DFT results

Crystal & Space group & Case & Theory & Remark & N(E) within ~0.2 eV of EF [states/eV per atom] \\
\hline
monoclinic CdNiPt₂(010) surface & C2/m, No. 12 & 8.3 Å film & r2SCAN & - & 1.352 \\
2H-tantalum disulphide & - & ultrathin sheet, 2 layers & LDA & - & 0.748 \\
NbW & Cmmm & (010) surface, 9.0 Å film & PBEsol & - & 0.857 \\
orthorhombic ZnFe₂LiAs₂(110) surface & Pmma, No. 51 & 3.8 Å film & rVV10 & doubtful & 1.057 \\